Simulation summary

[PBE-D3] H2O on LiCl(001) at +2% strain: distance d to the binding site = 1.98 Å, vacuum level shift = 0.042 eV
[PBE-D3] CH4 on the Na site of Na-doped LiF(001) at an applied strain of +2%: distance d to the binding site = 3.00 Å, vacuum level shift = -0.19 eV
[PBE-D3] PH3/MgO(001) (Zn site): distance d to the binding site = 2.75 Å, vacuum level shift = -0.38 eV
[PBE-D3] H2O on Na in LiF(001) at +2% strain: distance d to the binding site = 2.43 Å, vacuum level shift = -0.15 eV